Computed values

Pt3Zn3Ga2 intermetallic [Pm, #6] was studied in GGA-PBE, where its mean first-shell distance at the Zn site equals 2.688 angstrom.